Calculated properties

compound, case, method, remark, average Ca nearest-neighbor distance [Å], minimum nearest-neighbor bond length d_min of Ca [Å], longest bond distance from Ca to its first coordination shell [Å], displacement Δr of Ca relative to the host lattice site [Å], average nearest-neighbor distance of the replaced atom in the undoped crystal [Å]
bulk ZnO (P63mc) in which calcium occupies 6.25% of the zinc positions (impurity density 2.6×10²¹ cm⁻³), "ordered neutral dopants, r2SCAN lattice parameters of the pristine host, site symmetry 3m", r2SCAN, not checked against measurements, 2.159, 2.147, 2.196, 0.06, 1.973
"Ca-doped InGaZnO4 (R3m, 6.25% of Zn sites, 7.7×10²⁰ cm⁻³)", "crystal with Ga and Zn in separate layers, periodic array of neutral dopants, at the undoped r2SCAN lattice, site symmetry 3m", r2SCAN, not checked against measurements, 2.193, 2.167, 2.202, 0.03, 1.987